{"formula": "barium magnesium silver silicide BaMg2AgSi", "sg": "I4mm", "case": "neutral Si antisite on the Mg site, 25-site supercell", "xc": "DFT-PBEsol", "density of states within about 0.4 eV of the Fermi level [states/eV per atom]": 0.430}
{"formula": "intermetallic VCo2Ga3", "sg": "P4/mmm", "xc": "DFT (LDA)", "density of states within about 0.4 eV of the Fermi level [states/eV per atom]": 0.684}
{"formula": "Sr5BiAs2", "sg": "Fmmm", "case": "Ge substituting for As, 1 in 8", "xc": "DFT-PBEsol", "density of states within about 0.4 eV of the Fermi level [states/eV per atom]": 0.319}
{"formula": "L10 AuCu", "case": "Ag-for-Au substitution, substituted fraction x = 1/16", "xc": "r2SCAN+SOC", "density of states within about 0.4 eV of the Fermi level [states/eV per atom]": 0.270}
{"formula": "intermetallic Zr2Ag3", "sg": "I4/mmm", "xc": "DFT-HSE06", "density of states within about 0.4 eV of the Fermi level [states/eV per atom]": 0.394}
{"formula": "Ta4AlC3", "sg": "P63/mmc", "case": "Cl substituting for C (site 1 of 2), 4.17% Cl", "xc": "optPBE-vdW", "density of states within about 0.4 eV of the Fermi level [states/eV per atom]": 0.330}
{"formula": "L12 Fe3Pt", "case": "Ir-for-Fe substitution, substituted fraction x = 1/24", "xc": "DFT-HSE06", "remark": "doubtful: the cells may be in different spin or electronic states, so their differences needn't come from the stated change", "density of states within about 0.4 eV of the Fermi level [states/eV per atom]": 0.419, "spin polarisation near the Fermi level [%]": -57.46}
{"formula": "HfZr2Ti2N5", "sg": "I4mm", "case": "neutral Ti vacancy (site 1 of 2), 50-atom cell", "xc": "DFT-PBEsol", "density of states within about 0.4 eV of the Fermi level [states/eV per atom]": 0.355}
{"formula": "calcium yttrium selenide CaYSe2", "sg": "P4/mmm", "xc": "r2SCAN-L", "density of states within about 0.4 eV of the Fermi level [states/eV per atom]": 0.319}
{"formula": "intermetallic Mg3La4", "sg": "Cmmm", "case": "neutral Mg monovacancy (site 1 of 2), 28-site supercell", "xc": "rMS-RPBEl", "density of states within about 0.4 eV of the Fermi level [states/eV per atom]": 1.340}
{"formula": "HfTaS2Se2", "sg": "C2/m", "xc": "HSE06+D3(BJ)", "density of states within about 0.4 eV of the Fermi level [states/eV per atom]": 0.282}
{"formula": "vanadium carbide V3C", "sg": "Cmcm", "case": "Ta-for-vanadium substitution (15-fold site), substituted fraction x = 1/18", "xc": "DFT-PBEsol", "density of states within about 0.4 eV of the Fermi level [states/eV per atom]": 0.563}
{"formula": "intermetallic MoAl12", "sg": "Im-3", "xc": "DFT (LDA)", "density of states within about 0.4 eV of the Fermi level [states/eV per atom]": 0.336}
{"formula": "intermetallic ScHf2Al9", "sg": "P4/mmm", "case": "neutral Hf antisite on the Al site (site 3 of 4), 24-site supercell", "xc": "DFT-r2SCAN", "density of states within about 0.4 eV of the Fermi level [states/eV per atom]": 0.355}
{"formula": "zirconium oxide Zr3O", "sg": "P6_322", "xc": "SG4", "density of states within about 0.4 eV of the Fermi level [states/eV per atom]": 0.686}
{"formula": "WSn3S4Se4", "sg": "Cm", "case": "neutral Se monovacancy (site 3 of 3), 24-site supercell", "xc": "DFT-PBEsol", "density of states within about 0.4 eV of the Fermi level [states/eV per atom]": 0.386}
{"formula": "Yb3Pd4", "sg": "R-3", "case": "Ca substituting for Yb, 1 in 12", "xc": "DFT-HSE06", "density of states within about 0.4 eV of the Fermi level [states/eV per atom]": 0.595}
{"formula": "tungsten phosphide WP4", "sg": "C2/c", "xc": "DFT-r2SCAN", "density of states within about 0.4 eV of the Fermi level [states/eV per atom]": 0.118}
{"formula": "AlB3P2As2", "sg": "P3m1", "xc": "r2SCAN+D4", "density of states within about 0.4 eV of the Fermi level [states/eV per atom]": 0.119}
{"formula": "intermetallic LaPtCu4", "sg": "F-43m", "case": "Ga-for-Pt substitution, substituted fraction x = 1/4", "xc": "rev-vdW-DF2", "density of states within about 0.4 eV of the Fermi level [states/eV per atom]": 0.426}
{"formula": "body-centered cubic gold", "case": "substitutional Cr dopant, 6.25% Cr substitution", "xc": "DFT-PBEsol", "density of states within about 0.4 eV of the Fermi level [states/eV per atom]": 0.349, "spin polarisation near the Fermi level [%]": 26.89, "net spin moment of the cell [μB]": 4.056, "largest spin moment on one atom [μB]": 3.636}
{"formula": "Cs2IrCl4Br2", "sg": "I4/mmm", "xc": "DFT-r2SCAN", "density of states within about 0.4 eV of the Fermi level [states/eV per atom]": 0.550, "spin polarisation near the Fermi level [%]": -55.82, "largest spin moment on one atom [μB]": 0.616}
{"formula": "intermetallic Mg5In", "sg": "C2/m", "xc": "r2SCAN+D3(BJ)-ATM", "remark": "doubtful", "density of states within about 0.4 eV of the Fermi level [states/eV per atom]": 0.356}
{"formula": "W2MoSiC4", "sg": "P3m1", "case": "neutral C monovacancy (next to 3 Mo and 1 W), 32-site supercell", "xc": "DFT-PBEsol", "density of states within about 0.4 eV of the Fermi level [states/eV per atom]": 0.495}